Calculated properties

Within DD-r²SCANH with spin-orbit coupling, SrTh<sub>4</sub>O<sub>9</sub> (space group I-4, tetragonal) is found to have a theoretical band gap of 5.51 eV.
MnNiCuSi (space group F-43m, cubic) was studied in DFT (r2SCAN), where its volume equals 11.8 Å³/atom.
AgMo<sub>2</sub>F<sub>14</sub> (space group P-1, triclinic) was studied in r²SCAN+U, where its density equals 4.03 g/cm³ and its energy above competing phases equals 52 meV/atom.
CaHfSiO5 (space group P-1) was studied in DFT (PBE), where its energy of formation equals -3.18 eV/atom.
Within a study of an altermagnet's splitting in HSE06 (with r²SCAN+rVV10's k-mesh correction), Cs<sub>2</sub>MgMn<sub>2</sub>Te<sub>4</sub> (space group P4<sub>2</sub>/nnm, tetragonal) is found to have a mean altermagnetic splitting in HSE06 of 0.057 eV.
In the lab, ScAl2 (Fd-3m) shows a density of 3.017 g/cm³ (X-ray density). MgCu2-type ScAl<sub>2</sub> was studied in DFT (r2SCAN), where its density equals 3.05 g/cm³, its energy above competing phases equals -53 meV/atom, its cohesive energy equals 4.27 eV/atom and its states at Fermi level equals 0.57 per eV per atom.
cubic double perovskite Ba<sub>2</sub>YbTaO<sub>6</sub> was studied in DFT (r2SCAN), where its net moment equals 0.10 μB/atom.
Within DD-r²SCANH with spin-orbit coupling, ZrO2 (space group P42/nmc) is found to have an excess of the least direct gap over the band gap by DD-r2SCANH of 0.10 eV.
Within r²SCAN+U+rVV10, CoMo(OH)<sub>6</sub> (space group P2<sub>1</sub>, monoclinic) is found to have a volume of 7.9 Å³/atom.
Within DFT (PBE), B<sub>8</sub>O<sub>9</sub>S<sub>3</sub> (space group P1, triclinic) is found to have a density of 0.82 g/cm³, an energy above competing phases of -4 meV/atom and a cohesive energy of 6.25 eV/atom.
Ta<sub>2</sub>ICl (space group P-6, hexagonal) was studied in hybrid DFT (HSE06), where its theoretical band gap equals 0.00 eV.
NiFeOF3 (space group P-1) was studied in r²SCAN+rVV10, where its theoretical least direct gap equals 2.04 eV.
In experiments on TlGaSnSe4 (cubic, Pa-3), the density is 5.77 g/cm³ (X-ray density). Within DFT (r2SCAN), TlGaSnSe<sub>4</sub> (space group I222, orthorhombic) is found to have a density of 5.38 g/cm³, an energy above competing phases of 5 meV/atom and a cohesive energy of 3.19 eV/atom.
Within DFT (r2SCAN), CuMnWO6 (space group P21) is found to have a theoretical band gap of 0.91 eV.
MnZr(BO<sub>3</sub>)<sub>2</sub> (space group R-3, rhombohedral) was studied in DFT (PBE), where its largest atomic moment equals 4.23 μB, its magnetisation equals 0.00 T and its lead of parallel spins over the best other order equals -3 meV per magnetic atom.
potassium lutetium tetrafluoride (space group Pmn2<sub>1</sub>, orthorhombic) was studied in DFT (r2SCAN), where its energy of formation equals -3.92 eV/atom.
calcium heptafluorotantalate (space group Imm2, orthorhombic) was studied in hybrid DFT (HSE06), where its net moment equals 0.00 μB/atom.
Hf<sub>4</sub>O<sub>5</sub>N<sub>2</sub> (space group Cm, monoclinic) was studied in hybrid DFT (HSE06), where its theoretical band gap equals 4.21 eV.
When Zr2Si (I4/mcm) is measured, the density is 5.99 g/cm³. dizirconium silicide (space group Pnma, orthorhombic) was studied in DFT (r2SCAN), where its density equals 5.87 g/cm³, its energy above competing phases equals 122 meV/atom, its cohesive energy equals 6.05 eV/atom and its states at Fermi level equals 0.73 per eV per atom.
MnCrVO<sub>5</sub> (space group C2/c, monoclinic) was studied in PBE+U, where its largest atomic moment equals 4.22 μB, its magnetisation equals 0.23 T and its lead of parallel spins over the best other order equals -34 meV per magnetic atom.
As measured, Na3PO4 (tetragonal, P-421c) has a formation enthalpy of -1917 kJ/mol (298 K). trisodium phosphate (space group Pmn2<sub>1</sub>, orthorhombic) was studied in DFT (PBE), where its energy of formation equals -2.17 eV/atom.
KNaAg2F5 (space group Pmc21) was studied in DFT (r2SCAN), where its volume equals 15.4 Å³/atom.
CrOF (space group Pmn2<sub>1</sub>, orthorhombic) was studied in DFT (PBE), where its density equals 4.48 g/cm³, its energy above competing phases equals 53 meV/atom and its cohesive energy equals 5.02 eV/atom.
Within rev-vdW-DF2, PbFCl-type strontium fluoroiodide is found to have a theoretical band gap of 4.30 eV.
CsSr<sub>2</sub>InCl<sub>6</sub> (space group R3, rhombohedral) was studied in r²SCAN+rVV10, where its net moment equals 0.00 μB/atom.
ScV4C5 (space group R-3m) was studied in DFT (r2SCAN), where its net moment equals 0.00 μB/atom.
Within hybrid DFT (HSE06), NaHfIrSn (space group F-43m, cubic) is found to have a theoretical band gap of 2.07 eV.
KAc3SnS7 (space group P63) was studied in r²SCANh, where its net moment equals 0.00 μB/atom.
Within r²SCAN+U+rVV10, manganese monobromide (space group C2/m, monoclinic) is found to have an energy of formation of -0.65 eV/atom.
HeCoF<sub>3</sub> (space group Cmmm, orthorhombic) was studied in r²SCAN+U, where its density equals 3.60 g/cm³ and its energy above competing phases equals 34 meV/atom.
Measurements on CuAlGeS4 (tetragonal) find a density of 3.4 g/cm³ (calculated from lattice parameters, X-ray). CuAlGeS<sub>4</sub> (space group Imma, orthorhombic) was studied in DFT (r2SCAN), where its density equals 3.93 g/cm³, its energy above competing phases equals 40 meV/atom and its cohesive energy equals 4.00 eV/atom.
lead metatantalate (space group P4/mmm, tetragonal) was studied in DFT (r2SCAN), where its density equals 8.83 g/cm³, its energy above competing phases equals 60 meV/atom and its cohesive energy equals 6.68 eV/atom.